| compound | space group | functional | calculated electronic band gap [eV] |
|---|---|---|---|
| Mg8Se7S | F-43m | HSE | 3.64 |
| Hf36ZrSi17C18 | P-6m2 | r²SCAN | 0.00 |